First-principles data

[DFT (PBEsol)] nickel (Fm-3m), freestanding nanowire (growth direction [100], diameter 0.48 nm), periodic cell containing 6 atoms: N(EF) = 1.73 states/(eV atom)
[DFT (PBEsol)] NiSi (Pnma), randomly placed F atoms on Si sites, 3.1 per 100 lattice sites, or 6% of the Si sites (remark: a cell changed shape, which a film might not allow): N(EF) = 0.29 states/(eV atom)
[LDA on PBEsol geometries] titanium disilicide (Fddd), random substitution of silicon by fluorine, 4% of Si sites, equivalent to 2.9 per 100 total lattice sites: N(EF) = 0.38 states/(eV atom)
[DFT (r2SCAN)] tungsten (Im-3m), suspended (110)-oriented film, 1.12 nm in thickness,, slab of 5 atomic layers, ordered Cl adlayer (7 atoms/nm²) on the top surface: electronic density of states D(EF) per atom of the conducting material = 0.573 states/(eV atom)
[DFT (r2SCAN)] hafnium disilicide (Cmcm), suspended (001)-oriented film, 1.09 nm in thickness,, 6-layer slab: N(EF) = 0.209 states/(eV atom)
[DFT (PBEsol)] a-Ti72Al18O10, melt-and-quench method (remark: a learned potential made the glass): DOS at the Fermi level = 1.0 states/(eV atom)
[r2SCAN on PBEsol geometries] NiAl (Pm-3m), randomly placed Ag atoms on Al sites, 11.8 per 100 lattice sites, or 24% of the Al sites: N(EF) = 0.48 states/(eV atom)
[PBEsol on rescaled r2SCAN geometries] trimolybdenum silicide (Pm-3n), suspended (100)-oriented film, 0.18 nm in thickness,, 1-layer slab, top and bottom faces Mo/Si-terminated (remark: partly reconstructed from the ideal cut; functionals differ widely on its moments): N(EF) = 0.525 states/(eV atom)